Q: What does r2SCAN give for BeZnSn₂As₄ [I4̄]?
A: The CBM effective mass is 0.10 mₑ.

Task: estimate the r2SCAN result for LaAu(CO₃)₂ [C2/c].
Answer: CBM effective mass 1.30 mₑ

Q: What does r2SCAN give for AcBi₂O₄At [P4/mmm]?
A: The CBM effective mass is 0.18 mₑ.

Q: What does r2SCAN+rVV10 give for C₁₄H₁₀N₄O₄ [P1̄]?
A: The CBM effective mass is 6.10 mₑ.

Q: What does r2SCAN+rVV10 give for C15H10N2OS [P-1]?
A: The CBM effective mass is 4.70 mₑ.

Task: estimate the r2SCAN+rVV10 result for In₂NpBr₄F₂ [C2/m].
Answer: CBM effective mass 16.00 mₑ

Q: What does r2SCAN+rVV10 give for C₆H₁₂O₄S [P2₁]?
A: The CBM effective mass is 1.60 mₑ.

Q: What does r2SCAN+rVV10 give for K₂Tl₂CdCl₆ [C2/m]?
A: The CBM effective mass is 0.58 mₑ.